## Ru(CH3C(CH)CHC(CH2)CH3) adsorbed on Ru(10-15) precovered with 13.3 O per nm², 1.35 nm² cell
rev-vdW-DF2 results
remark: this method missed its lab check on clean surfaces; the layer rearranges into a higher form than its reference, and a lower one may exist; the search may have missed a lower arrangement of the layer; it binds differently on the clean surface
change in adsorption energy from the clean surface (positive if weaker): 3.04 eV

## HCOOH adsorbed on Mo(110) precovered with 1.1 PhMe per nm², 1.75 nm² cell
RPBE//rev-vdW-DF2 results
remark: the same calculation in rev-vdW-DF2 missed its lab check on clean surfaces; the clean surface's cell may differ in width
change in adsorption energy from the clean surface (positive if weaker): 0.05 eV

## CH2* on Cl-precovered Ir(111), 7.8 Cl nm⁻², 1.03 nm² cell
r2SCAN+rVV10//rev-vdW-DF2 results
remark: the same calculation in rev-vdW-DF2 missed its lab check on clean surfaces; the layer rearranges into a higher form than its reference, and a lower one may exist; an adsorbed state may be short-lived; the search may have missed a lower arrangement of the layer
change in adsorption energy from the clean surface (positive if weaker): 0.83 eV